Calculated properties

densified a-SiO₂, one triplet O2 molecule, bottleneck aperture in one simulation box, ringed by 8 Si and 8 O atoms, centered 1.65 Å from the closest atom of the empty glass, 2.43 Å O-to-O closest contact
functional: r2SCAN on r2SCAN+rVV10 geometries
remark: not checked against measurements; the glass is a bond-switching model; the search can miss sites where the gas takes an electron or reacts
permeation barrier (highest point on the lowest-barrier path through the glass, relative to the free gas): 1.54 eV
energy barrier for diffusion along the easiest path through the glass (highest point minus lowest-energy site): 1.53 eV